We ran PET-OMat-S (machine-learned potential) on Ni2AlBi(100) (Pmn2_1) (5.9 Å thick film) and found that its surface energy is 1.03 J m-2.